Computed values

## P1 Sb1 Zn1 (space group P4_1)
r2SCAN results
average volume per atom: 25.0 Å^3/atom